LiIrAl2 intermetallic in Fm-3m | r2SCAN meta-GGA | absorptive part ε_2 of the interband dielectric function averaged from 800 to 2500 nm 20
Ti6Ru5Ga intermetallic in Immm | r2SCAN meta-GGA | absorptive part ε_2 of the interband dielectric function averaged from 800 to 2500 nm 33
La4Ag3In intermetallic in R-3m | r2SCAN meta-GGA | absorptive part ε_2 of the interband dielectric function averaged from 800 to 2500 nm 33
Ba5Au2O2 in C2/m | r2SCAN+rVV10 | absorptive part ε_2 of the interband dielectric function averaged from 800 to 2500 nm 19
Mg3Ga3Al in C2/m | r2SCAN meta-GGA | absorptive part ε_2 of the interband dielectric function averaged from 800 to 2500 nm 45
Sc5Se7 (scandium selenide) in C2/m | r2SCAN meta-GGA | absorptive part ε_2 of the interband dielectric function averaged from 800 to 2500 nm 4.2
YPd2P2 (yttrium palladium phosphide) in I4/mmm | r2SCAN meta-GGA | absorptive part ε_2 of the interband dielectric function averaged from 800 to 2500 nm 20
Ir2InB (iridium indium boride) in Imm2 | r2SCAN meta-GGA | absorptive part ε_2 of the interband dielectric function averaged from 800 to 2500 nm 22
IrRh2Co2Ca2B4 in Fmmm | r2SCAN meta-GGA | absorptive part ε_2 of the interband dielectric function averaged from 800 to 2500 nm 25
ZrTiAs in I4/mmm | r2SCAN meta-GGA | absorptive part ε_2 of the interband dielectric function averaged from 800 to 2500 nm 31
Er2ReC2 (erbium rhenium carbide) in Pnma | r2SCAN meta-GGA | absorptive part ε_2 of the interband dielectric function averaged from 800 to 2500 nm 18
InBa2SbAs in P2_1/m | r2SCAN+rVV10 | absorptive part ε_2 of the interband dielectric function averaged from 800 to 2500 nm 5.4